{"formula": "TmPS", "sg": "Pnma", "xc": "r2SCAN", "remark": "4f levels left out", "calculated band gap [eV]": 0.2}